First-principles data

At the HSE06 level, Ba on Hf's site next to interstitial H in monoclinic HfO2 (P21/c) (remark: the host may rearrange around Ba_Hf–H_i(+1); the host may rearrange around Ba_Hf(0)) shows an E_bind for (Ba_Hf-Hᵢ)⁺ from Ba_Hf⁰ + Hᵢ⁺ (energy cost of separating the pair) of 0.46 eV.